Ba2 Bi2 O5 [P21/c]; DFT-LDA; enthalpy of formation: -2.3 eV per atom